First-principles data

| crystal | symmetry | case | method | average Poisson strain [%] |
|---|---|---|---|---|
| ZrPtAl | P-62m, #189 | uniaxially strained by -1% along [1-100] | DFT-r2SCAN | 0.395 |